{"compound": "glassy In2O3", "system": "reaction In-O + NH3 → In-NH2 + H-O of one molecule with one In-O bond, at one 2.21 Å bond picked for a low transition state, with the attacked In bonded to 5 O, and the leaving O to 4 In at angles of 86°, 94° and 146° to the bond, with the molecule beside it, before it reacts", "method": "r²SCAN+rVV10", "remark": "a learned potential made the glass; other bonds change too", "distance from the attacked In to the leaving O [Å]": 2.96, "distance from the attacked In to the molecule's N [Å]": 2.17, "distance from the molecule's N to the transferred H [Å]": 1.02, "distance from the leaving O to the transferred H [Å]": 1.88}